Simulation summary

| Formula | Symmetry | System | Method | Result | experimental value |
|---|---|---|---|---|---|
| SrLaAlO₄ | No. 107 | - | r2SCAN meta-GGA | lowest zone-center optical phonon frequency (negative if imaginary) 122.6 cm⁻¹ | - |
| CdHgSSe | No. 156 | (0001) in-plane biaxial strain of +1% | DFT-LDA | lowest zone-center optical phonon frequency (negative if imaginary) 28.36 cm⁻¹ | - |
| MoS₂ | - | two-dimensional (2D) nanosheet, uniaxial ε = -1.5% along the shortest lattice translation | REBO (force field) | lowest zone-center optical phonon frequency (negative if imaginary) 282.3 cm⁻¹ | - |
| tetragonal TiH₂ | - | (110) in-plane biaxial strain of +1% | revPBE | lowest zone-center optical phonon frequency (negative if imaginary) 1068 cm⁻¹ | - |
| Ti₂V₂Si₃Ge | No. 6 | - | PET-MAD-S 1.6 (machine-learned potential) | lowest zone-center optical phonon frequency (negative if imaginary) 143.6 cm⁻¹ | - |
| Au₂CdGeSe₄ | No. 121 | - | SevenNet-l3i5+D3(BJ) (machine-learned potential) | lowest zone-center optical phonon frequency (negative if imaginary) -37.19 cm⁻¹ | - |
| MoN | P63/mmc | -0.8% biaxial strain in the (0001) plane | DFT (PBEsol) | lowest zone-center optical phonon frequency (negative if imaginary) 117.7 cm⁻¹ | - |
| wurtzite AlN | - | -2.4% strain applied along the [112̄0] axis | DFT (PBEsol) | lowest zone-center optical phonon frequency (negative if imaginary) 227.3 cm⁻¹; orientationally averaged electronic relative permittivity εr,∞ 4.551 | unstrained AlN (P63mc): electronic permittivity = 4.6 |
| SnGe3Si2N8 | Pm | - | SevenNet-l3i5 (machine-learned potential) | lowest zone-center optical phonon frequency (negative if imaginary) 76.73 cm⁻¹ | - |
| Mo₂NbGe₆ | No. 21 | - | PET-OMat-S (machine-learned potential) | lowest zone-center optical phonon frequency (negative if imaginary) 114.4 cm⁻¹ | - |
| YIn₂AlO₆ | No. 146 | - | SevenNet-l3i5 (machine-learned potential) | lowest zone-center optical phonon frequency (negative if imaginary) 133.7 cm⁻¹ | - |
| Ba₂NbPbO₆ | No. 38 | - | MACE-MPA-0 (machine-learned potential) | lowest zone-center optical phonon frequency (negative if imaginary) 37.42 cm⁻¹ | - |